A surface Ru atom (bonded to O and 9 Ru, and to O and Ru of the adsorbate; 1.0 Å below the adsorbate-free surface's top heavy atom; one of 2 alike) beside reacted RuO4 (split into O2Ru (on Ru) and 2 × O (on Ru)) on (0001) face of ruthenium with 25% of its hcp hollows filled by oxygen in a 2×2 superstructure (surface concentration Γ = 0.99 nm⁻²) was studied in RPBE ΔSCF on r2SCAN+rVV10 geometries (remark: its lab check passed, but had no case like this; other products may be lower), where its core-level Ru 3d5/2 binding energy (from the Fermi level, calibrated to one measured line) equals 280.43 eV and its core-level Ru 3d5/2 binding-energy shift (relative to the substrate's own line) equals 0.44 eV.